Computed values

fluorite cadmium(II) fluoride, (111)-plane biaxial strain: +2.4%, cell clamped out of plane / PBE / mean distance to the nearest neighbour 2.381 Å / shortest distance from F to its first shell of neighbours 2.381 Å / longest distance from F to its first shell of neighbours 2.428 Å